Calculated properties

Formula; Symmetry; Case; Theory; Remark; Result; observed
TiVO4; C2221; (110) surface; r²SCAN+U+rVV10; -; surface energy 1.1 J/m2; -
stannite Cu₂ZnSnS₄; -; face: (0 0 1); r²SCAN+rVV10; -; surface energy of the lowest termination of (001) 0.56 J/m²; -
Hf2NbMn8Al; P3m1; -; r2SCAN meta-GGA; -; theoretical band gap 0.0 eV; -
KSnO₂; No. 2; -; the study of doping limits (r²SCAN, against HSE06's band edges); -; "n-type doping limit below the conduction-band bottom 0.76 eV; p-type doping limit above the valence-band top 0.90 eV"; -
rhombohedral Bi₂Te₃; -; -; r²SCAN+rVV10; -; barrier to sliding 2.91 meV/Å²; -
Ba6ScCr(BO3)6; R-3; -; HSE06 hybrid DFT; the magnetic order is undecided; "largest atomic moment 2.47 μB; magnetisation 0.08 T; lead of parallel spins over the best other order 0.0 meV per magnetic atom"; -
DyMg2Ru; Pnma; -; r2SCAN meta-GGA; -; bulk modulus 74 GPa; -
ScTi₂N₃ (010); No. 71; -; r2SCAN meta-GGA; -; "adsorption energy of H by r2SCAN 0.22 eV; adsorption energy of OH by r2SCAN -1.226 eV; adsorption energy of H less that of OH by r2SCAN 1.44 eV"; -
TmFeAl; No. 38; -; r2SCAN meta-GGA; 4f moments left out; net magnetic moment 0.2 μB/atom; TmFeAl (MgZn2 type, P63/mmc): saturation moment per atom = 0.977 μB
Nb5Rh3; P63/mcm; -; r2SCAN meta-GGA; -; volume 17 Å³/atom; -
MnFe₄; No. 69; -; r2SCAN meta-GGA; -; "largest atomic moment 3.25 μB; magnetisation 0.00 T; size of the spin polarisation at Fermi level 0.00 %; lead of parallel spins over the best other order -9 meV per magnetic atom"; -
IrS₄; No. 14; -; r2SCAN meta-GGA; -; net magnetic moment 0.0 μB/atom; -
NaFe₃O₅; No. 58; -; r²SCAN+U; -; bulk modulus 133 GPa; -
CaIn₂Se₄; No. 70; -; r²SCAN+rVV10; -; formation energy -1.1 eV/atom; -
TiTa₂Nb₂; No. 12; -; r2SCAN meta-GGA; -; "density 11.09 g/cm³; energy above competing phases 29 meV/atom; cohesive energy 6.67 eV/atom; states at Fermi level 1.55 per eV per atom"; -
Hf₃AlC₂ MAX phase (101̄0); -; -; r2SCAN meta-GGA; -; surface energy 2.1 J/m2; -